First-principles data

We ran HSE06 hybrid DFT on model 2 of an O vacancy with added 2 F near the a-SiO$_2$/a-InGaZnO$_4$ interface (1.2 Å into the a-InGaZnO$_4$ from interface 1) (remark: one site in one model; the defect moves or rebonds away from this site; a nearby site is lower; a lower structure may be missing; not checked against measurements) and found that its binding energy (positive if bound) relative to 2 free F atoms (Fermi level at the VBM of amorphous InGaZnO4) is 3.56 eV, its binding energy (positive if bound) relative to 2 free F atoms (Fermi level at mid-gap of amorphous InGaZnO4) is 6.18 eV and its binding energy (positive if bound) relative to 2 free F atoms (Fermi level at the CBM of amorphous InGaZnO4) is 8.80 eV.